DFT results

ωB97X-D3(BJ) run on the gas-phase ligand exchange NbI5 + AlCl3 → NbClI4 + AlCl2I finished: Nb-Cl distance (new bond, first product) = 2.30 Å, Nb-Cl Mayer BO (bond formed, product 1) = 1.17, Hirshfeld charge of Nb in the first product = 0.51 e
ωB97X-D3(BJ) run on TS of the silylation NbCl5(g) + SiH2Cl2(g) → Nb(SiHCl2)Cl4(g) + HCl(g), singlet path finished: interatomic distance R(Nb-Cl) of the cleaving bond = 2.74 Å, order of the breaking niobium-chlorine bond from Mayer analysis = 0.54, interatomic distance R(H-Si) of the cleaving bond = 1.82 Å, order of the breaking hydrogen-silicon bond from Mayer analysis = 0.23, r_Nb–Si (forming bond) = 2.72 Å, Mayer bond order of the forming Nb-Si bond = 0.66